Simulation summary

Within scalar-relativistic ωB97M-V, an isolated pair of neutral Zn and I atoms (lowest electronic state found, relative to the separate atoms) (remark: not checked against measurements) is found to have an interaction energy (2.2 Å apart) of -0.778 eV and an interaction energy (2.4 Å apart) of -1.226 eV. the Cd + Cs system (two neutral atoms in free space) (lowest electronic state found, relative to the separate atoms) was studied in scalar-relativistic CCSD(T) (remark: not checked against measurements), where its interaction energy (1.6 Å apart) equals 29.74 eV, its interaction energy (1.8 Å apart) equals 15.65 eV, its interaction energy (2 Å apart) equals 8.706 eV, its interaction energy (2.2 Å apart) equals 5.094 eV, its interaction energy (2.4 Å apart) equals 3.105 eV and its interaction energy (2.6 Å apart) equals 1.965 eV. the K + Tl system (two neutral atoms in free space) (lowest electronic state found, relative to the separate atoms) was studied in scalar-relativistic PBE0 (remark: not checked against measurements), where its interaction energy (0.3 Å apart) equals 8843.6 eV, its interaction energy (0.35 Å apart) equals 5960.0 eV, its interaction energy (0.4 Å apart) equals 4127.3 eV, its interaction energy (0.45 Å apart) equals 2930.8 eV, its interaction energy (0.5 Å apart) equals 2138.0 eV and its interaction energy (0.6 Å apart) equals 1217.9 eV. Within scalar-relativistic ωB97M-V, the Sc + Cs system (two neutral atoms in free space) (lowest electronic state found, relative to the separate atoms) (remark: not checked against measurements) is found to have an interaction energy (0.25 Å apart) of 11585.0 eV, an interaction energy (0.3 Å apart) of 7457.1 eV, an interaction energy (0.35 Å apart) of 5041.2 eV, an interaction energy (0.4 Å apart) of 3554.8 eV, an interaction energy (0.45 Å apart) of 2595.2 eV and an interaction energy (0.5 Å apart) of 1925.3 eV. Within scalar-relativistic r2SCAN, the Al + W system (two neutral atoms in free space) (lowest electronic state found, relative to the separate atoms) (remark: not checked against measurements) is found to have an interaction energy (0.6 Å apart) of 755.4 eV, an interaction energy (0.7 Å apart) of 443.4 eV and an interaction energy (0.8 Å apart) of 276.7 eV. Within scalar-relativistic LDA, the Ni + Xe system (two neutral atoms in free space) (lowest electronic state found, relative to the separate atoms) (remark: not checked against measurements) is found to have an interaction energy (0.7 Å apart) of 697.9 eV, an interaction energy (0.8 Å apart) of 421.8 eV, an interaction energy (0.9 Å apart) of 253.5 eV, an interaction energy (1 Å apart) of 153.3 eV, an interaction energy (1.1 Å apart) of 94.10 eV and an interaction energy (1.2 Å apart) of 58.52 eV. the Sb + Cs system (two neutral atoms in free space) (lowest electronic state found, relative to the separate atoms) was studied in scalar-relativistic PBE0 (remark: not checked against measurements), where its interaction energy (0.35 Å apart) equals 10015.5 eV, its interaction energy (0.4 Å apart) equals 7019.6 eV, its interaction energy (0.45 Å apart) equals 5040.7 eV, its interaction energy (0.5 Å apart) equals 3719.2 eV, its interaction energy (0.6 Å apart) equals 2074.8 eV and its interaction energy (0.7 Å apart) equals 1239.5 eV. Within scalar-relativistic r2SCAN, an isolated pair of neutral Se and Ag atoms (lowest electronic state found, relative to the separate atoms) (remark: not checked against measurements) is found to have an interaction energy (1.3 Å apart) of 42.60 eV, an interaction energy (1.4 Å apart) of 26.41 eV, an interaction energy (1.5 Å apart) of 16.01 eV, an interaction energy (1.6 Å apart) of 9.247 eV, an interaction energy (1.8 Å apart) of 1.971 eV and an interaction energy (2 Å apart) of -1.007 eV. an isolated pair of neutral Mn and Sn atoms (lowest electronic state found, relative to the separate atoms) was studied in scalar-relativistic PBE0 (remark: not checked against measurements), where its interaction energy (1.3 Å apart) equals 45.87 eV, its interaction energy (1.4 Å apart) equals 30.25 eV, its interaction energy (1.5 Å apart) equals 19.71 eV, its interaction energy (1.6 Å apart) equals 12.77 eV, its interaction energy (1.8 Å apart) equals 4.771 eV and its interaction energy (2 Å apart) equals 1.005 eV. Within scalar-relativistic PBE0, an isolated pair of neutral Lu and Pt atoms (lowest electronic state found, relative to the separate atoms) (remark: not checked against measurements; lacks spin-orbit coupling, which matters here) is found to have an interaction energy (1.8 Å apart) of 0.322 eV and an interaction energy (2 Å apart) of -3.650 eV. Within scalar-relativistic Hartree-Fock, the Kr + Os system (two neutral atoms in free space) (lowest electronic state found, relative to the separate atoms) (remark: not checked against measurements; lacks spin-orbit coupling, which matters here) is found to have an interaction energy (1.1 Å apart) of 148.5 eV, an interaction energy (1.2 Å apart) of 96.78 eV, an interaction energy (1.3 Å apart) of 64.25 eV, an interaction energy (1.4 Å apart) of 43.38 eV, an interaction energy (1.5 Å apart) of 29.77 eV and an interaction energy (1.6 Å apart) of 20.66 eV. Within scalar-relativistic PBE0, the Mg + Rb system (two neutral atoms in free space) (lowest electronic state found, relative to the separate atoms) (remark: not checked against measurements) is found to have an interaction energy (0.5 Å apart) of 935.1 eV, an interaction energy (0.6 Å apart) of 541.6 eV, an interaction energy (0.7 Å apart) of 320.9 eV, an interaction energy (0.8 Å apart) of 201.8 eV, an interaction energy (0.9 Å apart) of 134.9 eV and an interaction energy (1 Å apart) of 94.48 eV. Within scalar-relativistic Hartree-Fock, an isolated pair of neutral As and La atoms (lowest electronic state found, relative to the separate atoms) (remark: not checked against measurements) is found to have an interaction energy (0.7 Å apart) of 893.8 eV, an interaction energy (0.8 Å apart) of 540.7 eV, an interaction energy (0.9 Å apart) of 338.8 eV, an interaction energy (1 Å apart) of 222.5 eV, an interaction energy (1.1 Å apart) of 151.0 eV and an interaction energy (1.2 Å apart) of 103.8 eV. an isolated pair of neutral He and As atoms (lowest electronic state found, relative to the separate atoms) was studied in scalar-relativistic PBE0 (remark: not checked against measurements), where its interaction energy (1.3 Å apart) equals 4.375 eV, its interaction energy (1.4 Å apart) equals 3.358 eV, its interaction energy (1.5 Å apart) equals 2.731 eV, its interaction energy (1.6 Å apart) equals 2.342 eV, its interaction energy (1.8 Å apart) equals 1.714 eV and its interaction energy (2 Å apart) equals 0.954 eV. the Co + Cd system (two neutral atoms in free space) (lowest electronic state found, relative to the separate atoms) was studied in scalar-relativistic ωB97M-V (remark: not checked against measurements), where its interaction energy (0.7 Å apart) equals 595.6 eV, its interaction energy (0.8 Å apart) equals 356.9 eV, its interaction energy (0.9 Å apart) equals 225.2 eV, its interaction energy (1 Å apart) equals 145.9 eV, its interaction energy (1.1 Å apart) equals 95.26 eV and its interaction energy (1.2 Å apart) equals 62.42 eV. the Na + Ge system (two neutral atoms in free space) (lowest electronic state found, relative to the separate atoms) was studied in scalar-relativistic Hartree-Fock (remark: not checked against measurements), where its interaction energy (1.6 Å apart) equals 6.703 eV, its interaction energy (1.8 Å apart) equals 3.222 eV, its interaction energy (2 Å apart) equals 1.160 eV, its interaction energy (2.2 Å apart) equals 0.008 eV and its interaction energy (2.4 Å apart) equals -0.577 eV. the Sb + Pt system (two neutral atoms in free space) (lowest electronic state found, relative to the separate atoms) was studied in scalar-relativistic Hartree-Fock (remark: not checked against measurements), where its interaction energy (0.4 Å apart) equals 8604.5 eV, its interaction energy (0.45 Å apart) equals 5993.5 eV, its interaction energy (0.5 Å apart) equals 4321.9 eV, its interaction energy (0.6 Å apart) equals 2413.1 eV, its interaction energy (0.7 Å apart) equals 1395.7 eV and its interaction energy (0.8 Å apart) equals 829.8 eV. Within scalar-relativistic LDA, the C + Ta system (two neutral atoms in free space) (lowest electronic state found, relative to the separate atoms) (remark: not checked against measurements; lacks spin-orbit coupling, which matters here) is found to have an interaction energy (0.8 Å apart) of 117.7 eV, an interaction energy (0.9 Å apart) of 66.86 eV, an interaction energy (1 Å apart) of 36.93 eV, an interaction energy (1.1 Å apart) of 18.67 eV, an interaction energy (1.2 Å apart) of 7.547 eV and an interaction energy (1.3 Å apart) of 0.740 eV. the Na + Rb system (two neutral atoms in free space) (lowest electronic state found, relative to the separate atoms) was studied in scalar-relativistic ωB97M-V (remark: not checked against measurements), where its interaction energy (0.5 Å apart) equals 859.3 eV, its interaction energy (0.6 Å apart) equals 503.0 eV, its interaction energy (0.7 Å apart) equals 297.0 eV, its interaction energy (0.8 Å apart) equals 182.3 eV, its interaction energy (0.9 Å apart) equals 118.2 eV and its interaction energy (1 Å apart) equals 80.43 eV. Within scalar-relativistic Hartree-Fock, the Mo + Tl system (two neutral atoms in free space) (lowest electronic state found, relative to the separate atoms) (remark: not checked against measurements) is found to have an interaction energy (0.9 Å apart) of 457.0 eV and an interaction energy (1 Å apart) of 288.3 eV. the V + Au system (two neutral atoms in free space) (lowest electronic state found, relative to the separate atoms) was studied in scalar-relativistic ωB97M-V (remark: not checked against measurements), where its interaction energy (0.7 Å apart) equals 727.9 eV, its interaction energy (0.8 Å apart) equals 421.6 eV, its interaction energy (0.9 Å apart) equals 253.2 eV, its interaction energy (1 Å apart) equals 156.2 eV, its interaction energy (1.1 Å apart) equals 97.80 eV and its interaction energy (1.2 Å apart) equals 61.91 eV. Within scalar-relativistic ωB97M-V, the Ne + K system (two neutral atoms in free space) (lowest electronic state found, relative to the separate atoms) (remark: not checked against measurements) is found to have an interaction energy (0.4 Å apart) of 912.9 eV, an interaction energy (0.45 Å apart) of 690.9 eV, an interaction energy (0.5 Å apart) of 516.6 eV, an interaction energy (0.6 Å apart) of 288.4 eV, an interaction energy (0.7 Å apart) of 169.1 eV and an interaction energy (0.8 Å apart) of 105.5 eV. Within scalar-relativistic MP2, an isolated pair of neutral Cl and Cu atoms (lowest electronic state found, relative to the separate atoms) (remark: not checked against measurements) is found to have an interaction energy (0.5 Å apart) of 949.2 eV, an interaction energy (0.6 Å apart) of 522.1 eV, an interaction energy (0.7 Å apart) of 284.7 eV, an interaction energy (0.8 Å apart) of 162.2 eV, an interaction energy (0.9 Å apart) of 96.70 eV and an interaction energy (1 Å apart) of 59.44 eV. Within scalar-relativistic Hartree-Fock, the Na + Y system (two neutral atoms in free space) (lowest electronic state found, relative to the separate atoms) (remark: not checked against measurements) is found to have an interaction energy (0.2 Å apart) of 8186.7 eV, an interaction energy (0.25 Å apart) of 5119.7 eV, an interaction energy (0.3 Å apart) of 3345.0 eV, an interaction energy (0.35 Å apart) of 2282.4 eV, an interaction energy (0.4 Å apart) of 1624.2 eV and an interaction energy (0.45 Å apart) of 1197.7 eV. Within scalar-relativistic r2SCAN, the V + Tl system (two neutral atoms in free space) (lowest electronic state found, relative to the separate atoms) (remark: not checked against measurements; r2SCAN's free V atom has a configuration that isn't the lowest in CCSD(T); lacks spin-orbit coupling, which matters here) is found to have an interaction energy (1.6 Å apart) of 16.07 eV, an interaction energy (1.8 Å apart) of 6.480 eV, an interaction energy (2 Å apart) of 1.886 eV, an interaction energy (2.2 Å apart) of -0.218 eV and an interaction energy (2.4 Å apart) of -1.083 eV. an isolated pair of neutral I and Bi atoms (lowest electronic state found, relative to the separate atoms) was studied in scalar-relativistic PBE0 (remark: not checked against measurements), where its interaction energy (0.4 Å apart) equals 9317.8 eV, its interaction energy (0.45 Å apart) equals 6566.6 eV, its interaction energy (0.5 Å apart) equals 4790.3 eV, its interaction energy (0.6 Å apart) equals 2697.1 eV, its interaction energy (0.7 Å apart) equals 1579.9 eV and its interaction energy (0.8 Å apart) equals 973.3 eV. Within scalar-relativistic ωB97M-V, the Cr + Y system (two neutral atoms in free space) (lowest electronic state found, relative to the separate atoms) (remark: not checked against measurements) is found to have an interaction energy (1.2 Å apart) of 42.17 eV, an interaction energy (1.3 Å apart) of 25.98 eV, an interaction energy (1.4 Å apart) of 15.88 eV, an interaction energy (1.5 Å apart) of 9.572 eV, an interaction energy (1.6 Å apart) of 5.534 eV and an interaction energy (1.8 Å apart) of 1.849 eV. Within scalar-relativistic Hartree-Fock, the Ne + Ne system (two neutral atoms in free space) (lowest electronic state found, relative to the separate atoms) (remark: the same calculation in r2SCAN missed its lab check on noble gases' repulsion below 80 eV) is found to have an interaction energy (2.4 Å apart) of 0.062 eV and an interaction energy (2.6 Å apart) of 0.025 eV. the Rb + La system (two neutral atoms in free space) (lowest electronic state found, relative to the separate atoms) was studied in scalar-relativistic LDA (remark: not checked against measurements), where its interaction energy (0.35 Å apart) equals 8078.2 eV, its interaction energy (0.4 Å apart) equals 5515.7 eV, its interaction energy (0.45 Å apart) equals 3927.8 eV, its interaction energy (0.5 Å apart) equals 2901.3 eV, its interaction energy (0.6 Å apart) equals 1679.9 eV and its interaction energy (0.7 Å apart) equals 986.1 eV. Within scalar-relativistic r2SCAN, an isolated pair of neutral W atoms (lowest electronic state found, relative to the separate atoms) (remark: not checked against measurements) is found to have an interaction energy (0.45 Å apart) of 7239.5 eV, an interaction energy (0.5 Å apart) of 5085.8 eV, an interaction energy (0.6 Å apart) of 2571.2 eV, an interaction energy (0.7 Å apart) of 1382.1 eV, an interaction energy (0.8 Å apart) of 777.8 eV and an interaction energy (0.9 Å apart) of 448.5 eV. the Ge + Sr system (two neutral atoms in free space) (lowest electronic state found, relative to the separate atoms) was studied in scalar-relativistic LDA (remark: not checked against measurements), where its interaction energy (1.3 Å apart) equals 42.70 eV, its interaction energy (1.4 Å apart) equals 28.39 eV, its interaction energy (1.5 Å apart) equals 18.84 eV, its interaction energy (1.6 Å apart) equals 12.45 eV, its interaction energy (1.8 Å apart) equals 5.210 eV and its interaction energy (2 Å apart) equals 1.902 eV. Within scalar-relativistic Hartree-Fock, an isolated pair of neutral B and Ta atoms (lowest electronic state found, relative to the separate atoms) (remark: not checked against measurements; lacks spin-orbit coupling, which matters here) is found to have an interaction energy (0.7 Å apart) of 189.7 eV, an interaction energy (0.8 Å apart) of 112.8 eV, an interaction energy (0.9 Å apart) of 67.64 eV, an interaction energy (1 Å apart) of 41.30 eV, an interaction energy (1.1 Å apart) of 25.83 eV and an interaction energy (1.2 Å apart) of 16.04 eV.